Compound	Space group	Case	Functional	Strain energy per atom [meV atom⁻¹]	Shear stress [GPa]
trigonal Mg$_4$Cd$_2$S$_5$Se	P3m1, trigonal	+4.5% shear strain between [11-20] and [0001]	PET-MAD-S 1.6 (machine-learned potential)	2.656	0.749